α-quartz SiO2 (10-10) slab, vicinal silanol coverage 7.6 nm⁻², etch step (*O)2SiF2 + HF(g) + HF(g) → (*O)SiF3 + *OH + HF(g) (HF breaking the Si-O back bond, with a second HF as the proton's relay; once the site has reacted with 1 HF), 1.31 nm² supercell; HSE06-D3(BJ)//r2SCAN+rVV10; computed gap of the thin slab with its surface states (before the step) 7.31 eV; highest occupied level of the slab (before the step, relative to vacuum) -9.23 eV; lowest unoccupied level of the slab (before the step, relative to vacuum) -1.92 eV; computed gap of the thin slab with its surface states (after the step, with any gaseous product gone) 7.33 eV; highest occupied level of the slab (after the step, with any gaseous product gone, relative to vacuum) -9.20 eV; lowest unoccupied level of the slab (after the step, with any gaseous product gone, relative to vacuum) -1.87 eV